| formula | case | method | remark | ¹⁷O C_Q [MHz] | asymmetry parameter η of the electric field gradient tensor |
|---|---|---|---|---|---|
| InGaZnO$_{4}$ (amorphous, quench rate = 270 K/ps) | O atom (neighbours Ga at 1.87 Å (which has 4 O), Zn at 2.07 Å (3 O), Zn at 2.09 Å (4 O), Zn at 2.14 Å (5 O); 3.24 Å from the defect) at interstitial H (charge -1; as H on metal; nearest metals Zn at 1.7 Å, In at 1.8 Å, Zn at 2.9 Å, Ga at 3.2 Å and In at 3.4 Å) | HSE06 on r²SCAN geometries | such values missed their lab check; a learned potential made the glass; usually not the lowest form at this charge; includes a lasting rearrangement of the glass | 3.96 | 0.17 |